Simulation summary

With transition-state theory on r2SCAN+rVV10, we obtain for the reaction Se-Se + H2 → Se-H + H-Se of one molecule with one Se-Se bond in vitreous As2Se3 (at one 2.37 Å bond picked for a low product, with the attacked Se bonded to 1 Se and 1 As, and the leaving Se to 1 Se and 1 As at an angle of 97° to the bond) (remark: not checked against measurements; a learned potential made the glass; other bonds change too; no tunnelling or back reaction) a log10 of the prefactor in s⁻¹ (including the zero-point term, 25 °C) of 12.6, a log10 of the rate constant in s⁻¹ (once the molecule is beside the bond, 400 °C) of -0.1, a log10 of the rate per bond in s⁻¹ (in equilibrium with the gas at 1 bar, 400 °C) of -7.4, a log10 of the prefactor in s⁻¹ (including the zero-point term, 400 °C) of 12.2, a log10 of the rate constant in s⁻¹ (once the molecule is beside the bond, 900 °C) of 4.9 and a log10 of the rate per bond in s⁻¹ (in equilibrium with the gas at 1 bar, 900 °C) of -1.4. With PW6B95-D3(BJ)//ωB97X-D3(BJ), we obtain for the gas-phase formation of CH3Si(CH3)2PH2 and H2 from SiH(CH3)3 and PH3 by protonolysis a reaction enthalpy at 298 K of -11.3 kJ/mol. Calculations on a surface Al atom (bonded to 3 N, and to Cl of the adsorbate; 1.8 Å below the adsorbate-free surface's top heavy atom) beside intact adsorbed SiMe3Cl on F-covered AlN(0001) (3 F per 4 topmost Al) (surface coverage 1.00 nm⁻²) with r2SCAN+rVV10 (remark: the slab has an unscreened polarization field; at best metastable, as a reacted form is lower; a bond of the surface opens) yield a shortest bond length Al-N of 1.85 Å, a longest bond length Al-N of 1.90 Å and a bond length Al-Cl (to the adsorbate) of 2.33 Å. With r2SCAN + transition-state theory with a kT/h prefactor, we obtain for an oxygen vacancy (V_O) in the vicinity of the β-Ga2O3(-201)/amorphous SiO2 interface (1.0 Å into the β-Ga2O3 from interface 1, total charge +2, reaction: H in the O vacancy + H on a nearby anion → the vacancy + H2) (remark: one path at one site in one model; not checked against measurements) a log10 of the zero-point-corrected forward rate per second (at 125 °C) of -2.3, a log10 of the zero-point-corrected forward rate per second (at 400 °C) of 4.1, a log10 of the zero-point-corrected reverse rate per second (at 125 °C) of -3.4 and a log10 of the zero-point-corrected reverse rate per second (at 400 °C) of 3.5. Calculations on vacancy-assisted Pd migration in Ir1 Si1 (space group No. 62) (Ir sublattice, paired with V_Ir, lattice parameters b < a < c) with r2SCAN meta-GGA yield a Bader charge of Pd (at the transition state) of -0.58 e, a magnetic moment of Pd (at the transition state) of 0 μB, a relaxation volume (at the transition state) of -1.7 Å³, a shortest Pd-Si distance (at the transition state) of 2.45 Å and a shortest Pd-Ir distance (at the transition state) of 2.77 Å. With r2SCAN+rVV10//rev-vdW-DF2, we obtain for Co(acac)2(a) + O(a) = Co(acac)(a) + CH3C(O)2CHC(CH3)O(a) on Co(0001) (acac: acetylacetonate) (remark: the same calculation in rev-vdW-DF2 missed its lab check; its magnetic state may differ from rev-vdW-DF2's; only an estimate, as no saddle converged) an activation barrier from the separately adsorbed reactants of 2.23 eV. With ωB97M-V/SMD//B3LYP-D4, we obtain for the second transition state (TS2) for breaking the Si-N bond of the Si3N4 model cluster Si(NH2)3-NH2 with HF2⁻(aq) (1 further explicit water, etchant at 1 mol/L, associative path; at this point: Si-N breaks) a Si-N Wiberg bond order (bond to the leaving group) of 0.13, an intrinsic atomic orbital charge on the central Si of 1.82 e and an intrinsic atomic orbital charge on the leaving N of -0.85 e. With HSE06 hybrid DFT, we obtain for H on the O site (H_O) in corundum (Al2O3) (q = -2, S = 1/2, H displaced into an interstitial-vacancy-like configuration) a distance from H to Al (the 4th nearest Al among the neighbors of H and of its starting site) of 2.97 Å and a stretching force constant between H and Al (the 4th nearest Al among the neighbors of H and of its starting site) of 0.2 eV/Å². With r2SCAN+rVV10, we obtain for rock-salt GaN co-doped with 16.7 at.% Be and 16.7 at.% Si (cation basis) (stress-free, Ga32Be8Si8N48 SQS supercell, one configuration) an effective coordination number of N of 4.5 and a mean bond length of N of 1.962 Å. With r2SCAN+rVV10, we obtain for the reaction Si-O + H2 → Si-H + H-O of one molecule with one Si-O bond in vitreous Al2SiO5 (one representative site: d(Si–O) = 1.64 Å, attacked Si neighbors 4 O, leaving O neighbors 1 Si + 2 Al, ∠Si–O–X = 128°, 132° from this bond) (remark: this method missed its lab check on reaction energies; a learned potential made the glass; other bonds change too; the search is unsure in glasses with a metal) a reaction energy (from the free gas and the empty glass, negative if favourable) of 1.47 eV. With HSE06 hybrid DFT, we obtain for a Si atom (bonded to 4 O at 1.58 to 1.65 Å; 3.3 Å from the defect's centre; 0.7 Å into the amorphous SiO2 from the interface) at interstitial H (charge -1; 0.5 Å into the amorphous SiO2 from the interface) in a stack of amorphous SiO2 capped with amorphous Hf0.5Zr0.5O2 (remark: one small model of the interface; includes a wider rearrangement of the stack) an intrinsic-atomic-orbital (IAO) charge of Si (ground state) of 1.76 e. With PBEsol + Landauer transport, we obtain for the hcp Ru (20-21)[1-210] symmetrical tilt grain boundary containing S (replacing Ru, 4.18 solute atoms per nm²) (remark: the same calculation in r2SCAN missed its lab check on pure metals' clean boundaries; may not be converged) a specific resistance added to the clean boundary's of 0.227 fΩ m², a specific resistance of 0.699 fΩ m², a mean electron reflection probability of 51.1 % and a Landauer conductance per area of 0.7313 ×10¹⁵ S/m². Calculations on an O atom (bonded to 2 In and 1 Zn; 3.21 Å from the defect) at interstitial H (charge -1; as H on metal; nearest metals Zn at 1.7 Å, Ga at 2.0 Å, Zn at 2.0 Å, Ga at 3.1 Å and Zn at 3.2 Å) in amorphous In-Ga-Zn-O (In:Ga:Zn = 2:1:2) with HSE06 on r2SCAN geometries (remark: such values missed their lab check; a learned potential made the glass; usually not the lowest form at this charge) yield a quadrupole coupling C_Q of ¹⁷O of 4.38 MHz. Calculations on the 48 In atoms in amorphous In-Ga-Zn oxide (In:Ga:Zn = 4:1:1) (defect-free, quenched sample 7) with r2SCAN meta-GGA (remark: such values missed their lab check, which had only other elements; a learned potential made the glass) yield a mean size of the quadrupole coupling C_Q of ¹¹⁵In (over all) of 184 MHz, a mean size of the quadrupole coupling C_Q of ¹¹⁵In (over the 6 bonded to 4 O) of 206 MHz, a mean size of the quadrupole coupling C_Q of ¹¹⁵In (over the 15 bonded to 5 O) of 186 MHz and a mean size of the quadrupole coupling C_Q of ¹¹⁵In (over the 26 bonded to 6 O) of 177 MHz. Calculations on the reaction CH3NH2* → CH3NH* + H* on Al/Cu-terminated θ-CuAl2(101) with r2SCAN+rVV10//rev-vdW-DF2 (remark: the same calculation in rev-vdW-DF2 missed its lab check) yield an activation barrier from the adsorbed reactant of 1.12 eV and an energy of the transition state relative to the gas-phase reactant of -0.11 eV. With RPBE//rev-vdW-DF2, we obtain for atomic H adsorbed on Co/Si-terminated CoSi(100) precovered with 15.4 H per nm² (1.56 nm² cell) (remark: the same calculation in rev-vdW-DF2 missed its lab check on clean surfaces) a formation energy (against H2(g)) of 0.14 eV. With r2SCAN meta-GGA, we obtain for interstitial F at the Ga core of the 30° Shockley partial in GaSb (space group F-43m) (Burgers vector 1/6⟨112⟩, line along ⟨110⟩, glide plane (111), core structure: glide set, with its core atoms paired along the line, one defect per 17.3 Å of line) (remark: this method missed its lab check in Si; includes the potential of a charged line, which depends on the cell) a binding energy to the dislocation (positive if they attract, Fermi level at mid-gap, charge +1 at the core and -1 in the bulk) of 1.28 eV. Calculations on an O atom (neighbours Ga at 1.89 Å (which has 4 O), Zn at 2.01 Å (4 O), Zn at 2.03 Å (5 O), In at 2.12 Å (6 O)) in amorphous In-Ga-Zn-O (In:Ga:Zn = 1:1:2) (defect-free, melt-quenched sample 6, broadened by 1 eV, energy scale aligned to the experimental peak of ZnO) with r2SCAN with a full core hole (remark: not checked against measurements; a learned potential made the glass) yield a peak cross-section of the O K-edge absorption (1st of 2 peaks) of 1.15 Mb and a peak cross-section of the O K-edge absorption (2nd of 2 peaks) of 0.50 Mb. With PBEsol on HSE06 geometries, we obtain for Hf on Y's site next to a vacancy of O in cubic Y2O3 (space group Ia-3) (charge 0, spin 1/2, on the Y site with 6 O at a mean 2.28 Å, about C1 symmetry, nucleus: Y with 5 O at 2.27 to 2.34 Å, 3.92 Å from the atom with the most spin) a net spin on the atom (in its Voronoi cell) of 0.205 electrons. With ωB97M-V//ωB97X-D3(BJ), we obtain for the gas-phase protolysis Hf(N(CH3)2)3Cp + N2H4 → Hf(N(CH3)2)3(NH2NH) + CpH (remark: this method missed its lab check on transition metals' reaction enthalpies) a reaction enthalpy at 298 K of 55.3 kJ/mol, a Gibbs energy of reaction at 100 °C and 1 bar of 44.6 kJ/mol, a Gibbs energy of reaction at 200 °C and 1 bar of 41.9 kJ/mol, a Gibbs energy of reaction at 300 °C and 1 bar of 39.3 kJ/mol and a Gibbs energy of reaction at 400 °C and 1 bar of 36.7 kJ/mol. Calculations on Ge on the Si site (Ge_Si) in sinoite (Si2N2O) (N↑ − N↓ equivalent to 0 μB at q = 0 and 1 μB at q = -1) with r2SCAN meta-GGA (remark: one charge is never the lowest (negative U)) yield a mass-weighted displacement ΔQ between the charge states (0/-1) of 3.82 amu^½ Å and a largest displacement of an atom between the charge states (0/-1) of 0.58 Å. With RPBE on r2SCAN+rVV10 geometries, we obtain for tetragonal (P4mm) PbTiO3(001) sandwiched between short-circuited Au(001) electrodes (17-cation-plane film with TiO2 termination, fcc Au electrodes coherently strained to the film, sharp interfaces, single domain) (remark: the same calculation in HSE06 missed its lab check; the electrode is strained by up to 5.7%; sensitive to the k-mesh; a band edge is near the Fermi level in r2SCAN+rVV10, so carriers may spill into the film) an electron barrier (interface that the polarization points away from) of 1.01 eV, an electron barrier (interface that the polarization points toward) of 0.16 eV, a hole barrier (interface that the polarization points away from) of 0.73 eV and a hole barrier (interface that the polarization points toward) of 1.58 eV. Calculations on the reaction O-H* + Si2Cl6 → O-Si(SiCl3)Cl2* + HCl (first ligand exchange; SiCl3 = trichlorosilyl) on Si(100)-2×1 slab with one OH on every dimer atom on one side of the row and one H on every dimer atom on the other (cell area 1.18 nm²) with HSE06-D3(BJ)//r2SCAN+rVV10 with a ωB97M-V cluster correction (remark: not checked against measurements) yield an adsorption energy before reaction (negative if bound) of -0.78 eV, a reaction energy (from the separated reactants to the separated products) of -0.85 eV, a reaction energy (from the separated reactants to the adsorbed products, before desorption) of -0.94 eV and a desorption energy of the gaseous product of 0.09 eV. Calculations on an O atom (bonded to 4 In at 2.18 to 2.26 Å) in amorphous In-Ga-O with In:Ga = 3:1 (defect-free quenched configuration #5) with r2SCAN meta-GGA (remark: such values missed their lab check; a learned potential made the glass) yield a quadrupole coupling C_Q of ¹⁷O of -2.71 MHz and a field-gradient asymmetry η of 0.83. Calculations on V_O + Cl near the interface of a-HfO2 on a-SiO2 (d_int = 2.7 Å (in a-HfO2, from interface #1)) with HSE06 hybrid DFT (remark: one site in one model) yield a net spin moment (charge state +2) of 1 μB, a length of the Cl atom's shortest bond, to Hf (charge state +2) of 2.533 Å, an intrinsic atomic orbital (IAO) charge of the Cl atom (charge state +2) of -0.15 e and a largest Hirshfeld spin of one atom, on O (charge state +2) of 0.66 μB. With rev-vdW-DF2, we obtain for an ordered monolayer of the phosphonic acid C12H11O3P (R-PO(OH)2 → RPO3H* + H*, R = biphenyl-4-yl, H* on a surface anion) on HfO2(-111) (monoclinic, clean surface) (surface density 4.58 molecules per nm², 2 in each cell) (remark: this kind of calculation missed its lab check; such tilts were far too large) a mean tilt of the tails from the surface normal of 9 degrees. Calculations on one aluminum atom adsorbed on the bare (0001) face of β-phase Si3N4 with transition-state theory on rev-vdW-DF2 with r2SCAN+rVV10's prefactor (remark: the same calculation in r2SCAN+rVV10 missed its lab check on barriers; it lies within the top layers, so is no ordinary adatom; the surface is metastable, as it has a lower form) yield a rate per path of hopping in the easiest direction (25 °C) of 1.1e-10 s⁻¹, a rate per path of hopping in the easiest direction (100 °C) of 4.5e-06 s⁻¹, a rate per path of hopping in the easiest direction (250 °C) of 0.83 s⁻¹ and a rate per path of hopping in the easiest direction (400 °C) of 700 s⁻¹. With r2SCAN meta-GGA, we obtain for Pt diffusion along the coincidence interface of Rh(111) with Ti-terminated TiN(111) (matched at 16:13 surface cells, rotated by 13.9°, TiN strained by -0.4% and -0.4%) (remark: this method missed its lab check; an idealized interface; metastable, as the host can rebuild around the defect) an activation energy including any defect formation (along [-101]) of 3.24 eV, an activation energy including any defect formation (along [1-21]) of 3.24 eV, an activation energy in the easiest direction minus the bulk's of -0.36 eV and an activation energy in the easiest direction minus the bulk's, plus the segregation energy of -0.68 eV. With r2SCAN meta-GGA, we obtain for an O atom (neighbours Ga at 1.84 Å (which has 3 O), Ga at 1.87 Å (4 O), Zn at 2.09 Å (4 O); 2.07 Å from the defect) at an O vacancy holding one H (charge +1; as H on metal; the missing O was bonded to 2 Ga and 1 Zn; nearest metals Ga at 1.5 Å, Ga at 2.1 Å, Zn at 2.3 Å, Ga at 3.3 Å and Ga at 3.4 Å) in amorphous Ga-Zn oxide (Ga:Zn = 1:1) (remark: such values missed their lab check; a learned potential made the glass) a quadrupole coupling C_Q of ¹⁷O of 6.19 MHz and a field-gradient asymmetry η of 0.14. Calculations on Mn on B's site in BN (space group F-43m) (charge +1, spin 1/2, about D2d symmetry, nucleus: B with 4 N at 1.54 to 1.57 Å, 2.61 Å from the atom with the most spin, mean of 4 alike) with HSE06 hybrid DFT (remark: in a test radical the isotropic part was over 25% off the all-electron value) yield an isotropic ¹¹B hyperfine coupling a of 13.3 MHz and an axial ¹¹B hyperfine coupling b (A∥ = a + 2b) of 2.04 MHz. Calculations on a Cl atom (bonded to Ga of the surface) of reacted SiHCl3 (split into Cl2HSi (on As) and Cl (on Ga)) on bare GaAs(110) (coverage 0.74 per nm²) with PBEsol ΔSCF on r2SCAN+rVV10 geometries (remark: its lab check passed, but had no case like this; other products may be lower) yield a core-level Cl 2p3/2 binding energy (from the vacuum level of the adsorbate-free surface, calibrated to one measured line) of 202.89 eV. Calculations on an O atom (bonded to 2 In and 1 Ga; 3.21 Å from the defect) at an O vacancy with one H 3.9 Å away (charge -1; as H on metal; the missing O was bonded to 2 Ga and 1 Zn; the metals nearest to the vacant site are Ga at 1.3 Å, Ga at 2.1 Å, In at 2.1 Å, Ga at 3.3 Å and Ga at 3.4 Å) in amorphous In-Ga-Zn-O (In:Ga:Zn = 1:2:1) with HSE06 on r2SCAN geometries (remark: such values missed their lab check; a learned potential made the glass; metals trap two of the electrons, and in HSE06 such forms are almost never as stable as charge +1) yield a quadrupole coupling C_Q of ¹⁷O of 4.86 MHz.